Simulation summary

With r²SCAN, we obtain for tetragonal Pd15Sn4Sb (P4/mmm, tetragonal) a mean Bader basin volume (Pd) of 16.1 Å³, a mean Bader basin volume (Sn) of 15.6 Å³ and a mean Bader basin volume (Sb) of 17.0 Å³.